Ta5VCN5 [P3m1], W_V defect, substitution level 1/4 by HISS => density of states within about 0.4 eV of the Fermi energy 0.167 states/eV per atom
Ni2Cu5 [Immm] by GGA-PBEsol => unit-cell edge length a 2.496 Å, b-axis length 3.528 Å, unit-cell edge length c 17.46 Å, ρ 9.399 g/cm3, mean nearest-neighbor separation 2.477 Å, average distance d_avg from Ni to the 12 nearest atoms 2.491 Å
TiMnCrO6 [P312] by EV93 (remark: not the ground state) => density of states within about 0.4 eV of the Fermi energy 0.331 states/eV per atom, DOS spin polarization near E_F 99.84 %, max. atomic spin moment m_s 2.722 Bohr magnetons
B4P3Sb [Amm2], neutral F_i defect, 64-atom cell, chemical potentials of the pure elements by GGA-PBEsol => formation energy E_f 0.55 eV
AgInSe2 [R-3m] by LAK => density of states within about 0.4 eV of the Fermi energy 0.211 states/eV per atom
ordered Ge0.5Si0.5C(100) surface [Ama2], d_slab = 7.9 Å by PET-OMAD-S (machine-learned potential) => surface energy 0.40 J/m^2
ordered Cd0.125Zn0.875Te [P3m1], neutral V_Te defect (site 4 of 8), 48-atom cell, chemical potentials of the pure elements by HSE => formation energy E_f 2.28 eV
CsHSe [R3m] by GGA-PBEsol => ΔH_f -0.72 eV/atom; vs expt.: CsHSe (Pm-3m): formation enthalpy = -36.7 kcal/mol (298 K)
MgCdTe2 [Pmn21], (100) surface, 11.4 Å film by vdW-DF3-opt1 => ionization energy 5.78 eV
SbAsTe3 [Pnma] by PET-OMAD-S+D3(BJ) (machine-learned potential) => bulk modulus K 35 GPa
HfS2 [R-3m], sheet, 4 layers by r²SCAN+D3(BJ) => ionization energy 6.68 eV
GaB3N3P [P3m1], (11-20) surface, 4.3 Å film by HSE12s => calculated lowest direct bandgap 1.380 eV
Rb2CaCdF6 [Fm-3m], neutral Ca_i defect, 40-atom cell, chemical potentials of the pure elements by r²SCAN => formation energy E_f 3.84 eV
Ti2CrIr [P4/mmm], Mn substituting for Cr, 12.5% Mn by mBEEF (remark: doubtful) => net spin magnetic moment per cell 5.579 Bohr magnetons
moncheite (PtTe2), Na_Pt defect, substitution level 1/9 by r²SCAN (remark: doubtful: it relaxed to a cell whose proportions differ from the given one's by over 8%) => density of states within about 0.4 eV of the Fermi energy 0.426 states/eV per atom
HfZr2Zn3(101) surface [P4/mmm], d_slab = 12.4 Å by GGA-PBEsol => surface energy 2.07 J/m^2
ZrNb2MoS8 [Pmm2] by r²SCAN+D3(BJ) => bulk modulus K 51 GPa
Ru4NiAl5 [P4/mmm], Fe_Ni defect, substitution level 1/4 by GGA-PBEsol => substitutional energy 0.84 eV
RuBi2 [Pnnm] by SOGGA => density of states within about 0.4 eV of the Fermi energy 0.408 states/eV per atom
Zr2Ta2MoC5 [Imm2], B substituting for C (site 2 of 5), 1 in 15 by PET-MAD-S 1.6 (machine-learned potential) => substitutional energy 0.12 eV
InAl5P4As2 [Pm], neutral V_P defect (site 2 of 4), supercell size: 24 atoms by r²SCAN => average displacement of first-nearest-neighbor atoms away from the defect site -0.105 Å, displacement d_max of the most displaced host atom 0.445 Å
BaCa2P2(10-11) surface [P-3m1], d_slab = 7.2 Å by optB88-vdW => EA 1.83 eV
SnS2 [R-3m], Pd_Sn defect (site 2 of 2), substitution level 1/12 by HSE06+D3(BJ) => calculated largest gap near E_F 1.732 eV, calculated energy separation between the highest filled and lowest empty states 1.732 eV; vs expt.: undoped SnS2 (phase not stated): band gap = 2.18 eV (bulk)
ZrWMo2S8 [P-6m2] by r²SCAN+rVV10 => unit-cell edge length a 3.265 Å, unit-cell edge length c 24.81 Å
In4NAs2Sb [R3m], neutral N_As defect (site 1 of 2), 32-atom cell, chemical potentials of the pure elements by r²SCAN => formation energy E_f 1.57 eV
NaMg7C12 [C2/m], close pair by HSE (remark: doubtful) => calculated energy separation between the highest filled and lowest empty states 0.098 eV
Pb4S2SeTe [Pmm2], Sb_Te defect, substitution level 1/4 by r²SCAN+rVV10+SOC (remark: doubtful: it includes the strain energy of another functional's geometry) => substitutional energy 1.04 eV
MoCuAl10 [P-1], neutral Cu-on-Al antisite (next to 10 Al, 1 Cu and 1 Mo), 36-atom cell by GGA-PBEsol => density of states within about 0.4 eV of the Fermi energy 0.471 states/eV per atom
Ge9C [Imm2] by PET-MAD-S 1.6 (machine-learned potential) => Θ_D (elastic) 364.1 K
Ba2CaWO6 [Fm-3m], (110) surface, 11.8 Å film by HSE => surface energy 0.96 J/m^2
Ti5CuSb2 [C2/c], Zn_Cu defect, substitution level 1/4 by DFT-LDA (remark: doubtful: it includes the strain energy of another functional's geometry) => substitutional energy -0.48 eV
Zr2Pd2AlSb [I-42d] by HSE (remark: doubtful) => hole conductivity effective mass (directional harmonic mean) 0.574 mₑ